Within r2SCAN, MgNi3As2 (C2/m) is found to have a calculated energy gap of 0.00 eV.
Within r2SCAN, BaPdCu5P2 (P4/mmm, tetragonal) is found to have an ε_2^inter(0.5 eV) of 17, an ε_2^inter(0.75 eV) of 17, an ε_2^inter(1 eV) of 16, an ε_2^inter(1.25 eV) of 17, an ε_2^inter(1.5 eV) of 20 and an ε_2^inter(2 eV) of 15.